DFT results

PBE predicts that GaInO₁₈P₆ (P1, #1) has an energy of mixing from InP3O9 and GaP3O9 in the Cc structure of 0.935 meV/atom.